Calculated properties

CsIBr₂(112̄0) slab (R3̄m), 12.8 Å thin film by vdW-DF3-opt1 → ionization energy 5.91 eV
ordered Mg₀.₅Cd₀.₅Se(010) slab (Cm), 10.6 Å thin film by HISS+SOC → ionization energy 6.78 eV
ordered Mg₀.₅Cd₀.₅S(100) slab (Pna2₁), 10.6 Å thin film by hybrid DFT (HSE06) → ionization energy 6.85 eV
BeHg₃Te₄(100) slab (I4̄2m), 12.6 Å thin film by DFT (PBEsol) (remark: doubtful: the cells may differ in a second way, such as a distortion that only some of them made, so their differences needn't come from the stated change) → ionization energy 5.04 eV
Ni₅O₈(100) slab (C2/m), 9.0 Å thin film by hybrid DFT (HSE06) (remark: not the ground state) → ionization energy 6.42 eV
IrAsTe(001) slab (P2₁/c), 9.3 Å thin film by DFT (r2SCAN) → ionization energy 4.83 eV
RbMgCrBr₆, (112̄0)-oriented slab, ~10 Å thick by DFT (PBEsol) → ionization energy 6.17 eV
RbCrF6 (R-3), (11-20) surface, 11.3 Å film by rMS-RPBEl → ionization energy 7.75 eV
PdNi₄S₈(001) slab (F4̄3m), 4.7 Å thin film by r²SCAN+rVV10 → ionization energy 5.56 eV
HgSe (Pnma), sheet, 2 layers by r²SCAN+D3(BJ) → ionization energy 5.27 eV; vs experiment: HgSe (F-43m): ionisation energy 5.8 eV (photoelectric threshold)
ZrW₂O₈ (P3̄m1), 2D sheet, 1L nanosheet by mBEEF → ionization energy 9.51 eV
BaVAsO₆(112̄0) slab (P312), 5.0 Å thin film by HLE16 → ionization energy 9.40 eV